At the DFT-PBEsol level, Mn₃C₄ in Immm, No. 71 shows a net magnetic moment of 0.4 μB/atom.